| formula | case | functional | remark | internal C-O bond length of the adsorbate [Å] | internal Cu-N bond length of the adsorbate [Å] | longest carbon-nitrogen bond length in the adsorbate [Å] |
|---|---|---|---|---|---|---|
| Cu(CH3N(CH3)CH2C(CH3)O)(dmap) adsorbed on Al/Cu-terminated θ-CuAl2(101) | dmap: 1-dimethylamino-2-propoxide | rev-vdW-DF2 | a bond is so stretched that an adsorbate may be little more than its pieces | 1.45 | 2.17 | 1.50 |